Q: What does DFT (LDA) give for halite-type Ga<sub>0.75</sub>Sc<sub>0.25</sub>N with gadolinium replacing 12.5% of the host cations (stress-free, one quasi-random Ga30Sc12Gd6N48 cell) (remark: the same calculation in r2SCAN+rVV10 missed its lab check)?
A: The energy relative to the wurtzite phase is 333.4 meV per formula unit.

Task: estimate the scalar-relativistic CCSD(T) result for the Ge + Hf system (two neutral atoms in free space) (lowest electronic state found, relative to the separate atoms) (remark: not checked against measurements; lacks spin-orbit coupling, which matters here).
Answer: interaction energy (1 Å apart) 175.2 eV, interaction energy (1.1 Å apart) 111.2 eV, interaction energy (1.2 Å apart) 70.90 eV, interaction energy (1.3 Å apart) 45.37 eV, interaction energy (1.4 Å apart) 28.82 eV and interaction energy (1.5 Å apart) 18.05 eV

Task: estimate the DFT (r2SCAN) result for As on Si's site next to N on O's site in α-quartz SiO2 (space group P3221) (in its lowest form at each charge) (remark: the supercell may bias an open shell's anisotropy; not checked against measurements).
Answer: lowest principal value of the elastic dipole (positive if it expands the crystal) (charge +1, Fermi level at the valence band top) -2.1 eV, middle principal value of the elastic dipole (positive if it expands the crystal) (charge +1, Fermi level at the valence band top) -0.8 eV and highest principal value of the elastic dipole (positive if it expands the crystal) (charge +1, Fermi level at the valence band top) 0.8 eV

Task: estimate the DFT (LDA) result for Ce-doped antipolar orthorhombic Pbca Hf<sub>0.25</sub>Zr<sub>0.75</sub>O<sub>2</sub> with 3.12% of the cation sites occupied by Ce (stress-free, one quasi-random Zr24Hf7CeO64 cell).
Answer: shortest edge of the pseudocubic cell 4.993 Å, middle edge of the pseudocubic cell 5.037 Å and longest edge of the pseudocubic cell 5.211 Å

Q: What does HSE06 on r2SCAN geometries give for an O atom (bonded to 2 Ga and 1 Zn; 2.92 Å from the defect) at an O vacancy holding two H (charge +2; as one H on metal and a hydroxyl; the missing O was bonded to 1 Ga and 3 Zn; nearest metals Zn at 1.8 Å, Zn at 1.9 Å, Zn at 2.1 Å, Ga at 2.4 Å and In at 3.4 Å) in amorphous In-Ga-Zn-O (In:Ga:Zn = 1:2:1) (remark: such values missed their lab check; a learned potential made the glass)?
A: The quadrupole coupling C_Q of ¹⁷O is 5.11 MHz.

Q: What does LAK on r2SCAN geometries give for an O atom (bonded to 2 In and 2 Zn; 3.37 Å from the defect) at an O vacancy holding two H (charge +2; as one H on metal and a hydroxyl; the missing O was bonded to 2 In and 2 Zn; nearest metals Zn at 2.0 Å, In at 2.1 Å, In at 2.6 Å, Zn at 3.0 Å and Zn at 3.0 Å) in amorphous In-Zn oxide (In:Zn = 1:2) (remark: such values missed their lab check; a learned potential made the glass)?
A: The quadrupole coupling C_Q of ¹⁷O is 2.23 MHz.

Task: estimate the ωB97M-V/SMD//B3LYP-D4 result for the second saddle point on the pathway for aqueous-phase Si–N cleavage by HF in a SiH(OH)<sub>2</sub>–NHSiH<sub>3</sub> cluster representing silicon nitride (3 further explicit waters, etchant at 1 mol/L, associative path; at this point: Si-N breaks).
Answer: Si-N Wiberg bond order (bond to the leaving group) 0.19, intrinsic atomic orbital charge on the central Si 1.69 e and intrinsic atomic orbital charge on the leaving N -0.98 e

Task: estimate the hybrid DFT (HSE06) result for a substitutional C impurity at the O site (C<sub>O</sub>) in beta-Ga<sub>2</sub>O<sub>3</sub> (space group C2/m, #12) (charge +1, spin 1/2, on the O site with 3 Ga at a mean 1.87 Å, about Cs symmetry, nucleus: O with 4 Ga at 1.83 to 2.10 Å, 2.72 Å from the atom with the most spin, mean of 2 alike) (remark: this charge is never the stable one).
Answer: isotropic ¹⁷O hyperfine coupling a -13.4 MHz, axial ¹⁷O hyperfine coupling b (A∥ = a + 2b) -7.52 MHz, quadrupole coupling eQVzz/h of ¹⁷O -2.57 MHz, field-gradient asymmetry η 0.13, net spin on the atom (in its Voronoi cell) 0.043 electrons and net s spin on the atom (in its PAW sphere) 0.002 electrons

Task: estimate the r2SCAN+rVV10 result for the reaction Cl(g) + H* → HCl(g) (abstraction by a radical) at a surface Si atom that is rebonded to a step on H-covered Si(001)-2×1 with rebonded SB steps (4.73 nm² cell) (remark: not checked against measurements; the path is probably at a poor site).
Answer: reaction energy (from the separated reactants to the separated products) -1.10 eV, reaction energy (from the separated reactants to the adsorbed products, before desorption) -1.31 eV and desorption energy of the gaseous product 0.22 eV

Q: What does r2SCAN+rVV10//rev-vdW-DF2 give for the reaction Ru(CH3NC(CH3)NCH2)(Me-amd)(CO)2* → Ru(Me-amd)(CO)2* + CH3NC(CH3)NCH2* on Ru(10-11) (Me-amd: N,N'-dimethylacetamidinate) (remark: this method puts whole depositions too far uphill)?
A: The reaction energy (each species adsorbed separately) is -0.93 eV.

Task: estimate the HSE06 on r2SCAN geometries result for an H atom (of a hydroxyl; nearest O at 0.991 and 1.74 Å; its O has Zn at 2.07 Å (which has 4 O), In at 2.17 Å (6 O), In at 2.29 Å (6 O)) at interstitial H (charge -1; as a hydroxyl; nearest metals In at 2.5 Å, In at 2.5 Å, In at 2.8 Å, Zn at 2.8 Å and In at 3.0 Å) in melt-quenched amorphous InGaZnO<sub>4</sub> (quench rate 270 K/ps) (remark: such values missed their lab check, which had only other elements; a learned potential made the glass; metals trap two of the electrons, and in HSE06 such forms are almost never as stable as charge +1).
Answer: quadrupole coupling C_Q of ²H 0.213 MHz and field-gradient asymmetry η 0.04

Task: estimate the rev-vdW-DF2 result for adsorbed CH<sub>3</sub>CH<sub>2</sub>C on the Si-terminated (011) facet of PtSi (axes chosen so that b < a < c) (remark: the surface itself rearranges).
Answer: net Bader charge on the adsorbate -1.28 e, work function change on adsorption (one adsorbate per 1.58 nm²) -0.31 eV and highest harmonic wavenumber of the adsorbate 3011 cm-1

Task: estimate the ωB97M-V without VV10//ωB97X-D3(BJ) result for gaseous Mo(NtBu)Br (name: bromo(tert-butylimido)molybdenum).
Answer: dipole moment 3.56 D

Task: estimate the r2SCAN on r2SCAN+rVV10 geometries result for intact adsorbed H2O on bare CoSi2(111), ending in a Si-Co-Si trilayer (coverage 0.91 per nm²).
Answer: work function with the adsorbate 4.64 eV

Task: estimate the DFT (r2SCAN) result for an O atom (bonded to 2 In and 1 Zn; to 2 In and 2 Zn without the defect; 2.25 Å from the defect) at interstitial H (charge -1; as H on metal; nearest metals Zn at 1.7 Å, In at 1.8 Å, Zn at 2.6 Å, Ga at 3.2 Å and Zn at 3.2 Å) in amorphous In-Ga-Zn oxide (In:Ga:Zn = 1:1:4) (remark: such values missed their lab check; a learned potential made the glass; usually not the lowest form at this charge; the sign means little, as η is near 1).
Answer: quadrupole coupling C_Q of ¹⁷O 4.22 MHz and field-gradient asymmetry η 0.92

Task: estimate the transition-state theory on optB88-vdW//r2SCAN+rVV10 result for the reaction RuO4 → RuO4* (in which the surface's Si-N bond parts) at a full inhibitor layer of benzotriazole (bound by benzotriazole + NH2* → C6H4N3* + NH3; 3.4 per nm²) on a-Si<sub>3</sub>N<sub>4</sub> with 4.3 NH<sub>2</sub>/nm² and 4.3 NH/nm² (1.16 nm² cell, gas at 10 Pa) (remark: not checked against measurements; a structure isn't fully relaxed; from a constrained structure, not a true saddle; its edge-sharing tetrahedra may be unusually reactive; one patch of a glass that a learned potential made; the final products' energy is unknown; the slab has a lower form; with estimated vibrations).
Answer: log10 of the net rate per site in s⁻¹, ignoring competing reactions (150 °C) -34.1, log10 of the net rate per site in s⁻¹, ignoring competing reactions (250 °C) -27.4 and log10 of the net rate per site in s⁻¹, ignoring competing reactions (350 °C) -22.9

Q: What does DFT-PBEsol give for the silicon monovacancy on the mixed silicon–titanium termination of FeB-type TiSi(110) (ideal cut) (remark: not checked against measurements; uses lower magnetic states in which it wasn't relaxed; another, rearranged cut of this plane is lower; this ideal face wouldn't be stable in equilibrium)?
A: The effective formation energy (against the bulk, stoichiometric crystal at 300 °C) is 1.71 eV.

Q: What does DFT (r2SCAN) give for interstitial Au in 3C-SiC (space group F-43m) (charge +1)?
A: The on-site force constant of Au (softest direction) is 4.8 eV/Å², the on-site force constant of Au (intermediate direction) is 18.9 eV/Å² and the on-site force constant of Au (stiffest direction) is 26.5 eV/Å².

Q: What does HSE06 on r2SCAN geometries give for an O atom (bonded to 2 In and 1 Ga; 2.85 Å from the defect) at an O vacancy (charge 0; the missing O was bonded to 3 In and 1 Zn; nearest metals In at 1.8 Å, Zn at 1.8 Å, In at 2.5 Å, In at 3.1 Å and Zn at 3.6 Å) in amorphous In-Ga-Zn oxide (In:Ga:Zn = 4:2:3) (remark: such values missed their lab check; a learned potential made the glass)?
A: The quadrupole coupling C_Q of ¹⁷O is 4.59 MHz.

Task: estimate the r2SCAN+rVV10 with HSE06 band edges + a hydrogenic model with r2SCAN's band mass result for the Cu interstitial (Cu<sub>i</sub>) in zinc-blende InP (remark: a lower state may be missing; less sure for a partly filled d or f shell).
Answer: transition level above valence band (+1/0) 1.41 eV and transition level below conduction band (+1/0) 0.01 eV

Q: What does PBE0-D3(BJ)//ωB97X-D3(BJ) give for the gas-phase dissociative electron attachment e⁻ + FCO → CF + O⁻ (remark: not checked against measurements)?
A: The thermochemical threshold energy at 0 K is 5.61 eV.

Q: What does TASK give for an N dangling bond (backed by two Si) with added H near the interface of SiO2 on Si3N4 (model 2) (1.2 Å into the amorphous Si3N4 from interface 2) (remark: one site in one model; one charge is only metastable; the glass itself may hold the carrier; a lower structure may be missing; the same calculation in HSE06 missed its lab check)?
A: The transition level above valence band of amorphous Si3N4 (+2/+1) is -0.10 eV.

Q: What does rev-vdW-DF2//r2SCAN+rVV10 give for an inhibitor layer of ethanol (bound by EtOH + OH* → C2H5O* + H2O) on amorphous HfO2 with 6.7 OH per nm² (1.19 nm² cell) (remark: r2SCAN+rVV10 missed its lab check on layers' densities and losses; one patch of a glass that a learned potential made)?
A: The saturation coverage (until sites run out or further molecules gain over 0.7 eV less than the first) is 5.9 molecules per nm².

Task: estimate the DFT (r2SCAN) result for an ordered alloy with Mg on 1 of 16 Si sites in Si (space group Fd-3m, #227) (neutral Si15Mg cell of symmetry F-43m, in tension along [111], other stresses relaxed).
Answer: strain energy (at 1% tensile strain) 0.7 meV/atom, strain energy (at 2.5% tensile strain) 4.2 meV/atom, strain energy (at 5% tensile strain) 15.7 meV/atom, strain energy (at 7.5% tensile strain) 36.0 meV/atom, strain energy (at 10% tensile strain) 65.8 meV/atom and strain energy (at 12.5% tensile strain) 104.0 meV/atom

Q: What does RPBE//rev-vdW-DF2 give for the reaction CH3NCH2* → CH3NCH* + H* on Ni-terminated δ-Ni2Si(100) (axes b < a < c)?
A: The activation barrier from the adsorbed reactant is 0.55 eV and the energy of the transition state relative to the gas-phase reactant is -0.28 eV.

Q: What does PBEsol ΔSCF on r2SCAN+rVV10 geometries give for a C atom (bonded to H and 2 C, and to Ti of the surface; one of 3 alike) of intact adsorbed Pt(MeCp)Me3 on bare, unpassivated (001) surface of the C54 polymorph of TiSi<sub>2</sub> (coverage 0.64 per nm²) (remark: its lab check passed, but had no case like this; the thin slab distorts; the surface is metastable, as it has a lower form; partly dissociated, with a bond stretched by over 18%; at best metastable, as a reacted form is lower)?
A: The core-level C 1s binding energy (from the Fermi level, calibrated to one measured line) is 284.49 eV.

Q: What does rev-vdW-DF2 on r2SCAN+rVV10 geometries give for single Cd adatom on a free-standing pristine 1H-MoTe<sub>2</sub> monolayer (remark: the same calculation in r2SCAN+rVV10 missed its lab check)?
A: The binding energy (at its deepest site, against the free atom, positive if bound) is 0.17 eV and the energy relative to the free atom (at the transition state for passing through) is 2.90 eV.

Task: estimate the r2SCAN+rVV10 result for the reaction ethanedithiol → S* + C2H4* + S* + H* + H* (in which further bonds part too; ethanedithiol = 1,2-ethanedithiol) on bare W(110) (1.13 nm² cell) (remark: other bonds change too; the saddle covers only part of the step; the saddle may be that of another motion).
Answer: Bader charge of the reacting W atom at the transition state 0.14 e, Bader charge of the reacting C atom at the transition state -0.06 e and Bader charge of the reacting S atom at the transition state -0.27 e

Q: What does ωB97M(2) with measured sublimation enthalpies and rev-vdW-DF2's formation energy of the solid give for the net deposition reaction Mo(C<sub>6</sub>H<sub>6</sub>)<sub>2</sub> (g) + 4 SiH<sub>3</sub>Cl (g) -> MoSi<sub>2</sub> (s) + 2 C<sub>6</sub>H<sub>6</sub> (g) + 2 SiCl<sub>2</sub> (g) + 6 H<sub>2</sub> (g) (remark: the same calculation in ωB97M-V missed its lab check)?
A: The reaction enthalpy at 298 K is -0.16 eV.

Task: estimate the transition-state theory on ωB97M-V//PBE0-D3(BJ) result for the gas-phase reaction SiMe4 + NH3 → SiMe3(NH2) + CH4 (remark: not checked against measurements; the barrier from the reactants' complex may be much higher).
Answer: log10 of the rate per molecule in s⁻¹ under 100 Pa of the co-reactant (200 °C) -20.6, log10 of the rate per molecule in s⁻¹ under 100 Pa of the co-reactant (300 °C) -16.3 and log10 of the rate per molecule in s⁻¹ under 100 Pa of the co-reactant (400 °C) -13.4

Q: What does DLPNO-CCSD(T)/CBS//B3LYP-D4 plus ωB97M-V/SMD solvation give for the aqueous cleavage of the Si-H bond of Si(SiH3)3-H (a cluster model of silicon) by NH3 (3 further explicit waters, etchant at 1 mol/L, an alternative to the lowest path found, direct path with no adduct) (remark: this method missed its lab check)?
A: The Gibbs energy barrier at 25 °C (largest rise from the reactants or any minimum reached first) is 178.3 kJ/mol.

Task: estimate the PBEsol on rescaled r2SCAN geometries result for the N-O pair (interstitial N and O off-centre on a vacant Ir site) in Ir (space group Fm-3m, #225) (108-site supercell, 2.27 Å apart, sharing no host neighbours, N beside 3 Ir, O beside 3 Ir) (remark: not checked against measurements; may include binding to the vacancy beside O; the interaction reaches far, so further shells and periodic images may matter).
Answer: binding energy (positive if they attract) 0.854 eV